[DFT-PBEsol] GeSiW(100) surface (Cmcm), 4.6 Å film: average nearest-neighbor distance = 2.561 angstrom, slab thickness between the outermost nuclei = 2.911 angstrom, smallest interatomic separation = 2.514 angstrom
[DFT-PBE] GaLa3(111) surface (Pm-3m), 14.3 Å film: average nearest-neighbor distance = 3.324 angstrom, slab thickness between the outermost nuclei = 11.44 angstrom, smallest interatomic separation = 3.253 angstrom
[PBE+D3(BJ)] Hf2Se3Te3Zr (Cm), 2D slab, 2 layers: average nearest-neighbor distance = 2.736 angstrom, thickness between the outermost atoms = 10.14 angstrom, mean spacing of neighbouring layers = 6.415 angstrom
[DFT-PBEsol] HfPtSi2 (Pmn21), (010) surface, 17.1 Å film: average nearest-neighbor distance = 2.522 angstrom, slab thickness between the outermost nuclei = 15.89 angstrom, smallest interatomic separation = 2.356 angstrom
[DFT-r2SCAN] HfCoNiSi2 (P4/nmm), (100) surface, 3.7 Å film: average nearest-neighbor distance = 2.265 angstrom, slab thickness between the outermost nuclei = 2.668 angstrom, smallest interatomic separation = 2.185 angstrom
[PBE+D3(BJ)] PtS2 (P-3m1), sheet, 4 layers: average nearest-neighbor distance = 2.394 angstrom, thickness between the outermost atoms = 16.61 angstrom, mean spacing of neighbouring layers = 4.718 angstrom
[DFT-PBE] CrS2Ti(10-10) surface (P-3m1), 8.8 Å film: average nearest-neighbor distance = 2.395 angstrom, slab thickness between the outermost nuclei = 7.933 angstrom, smallest interatomic separation = 2.325 angstrom
[DFT-PBEsol] Ge2PdRu(100) surface (P21), 4.8 Å film: average nearest-neighbor distance = 2.472 angstrom, slab thickness between the outermost nuclei = 2.984 angstrom, smallest interatomic separation = 2.464 angstrom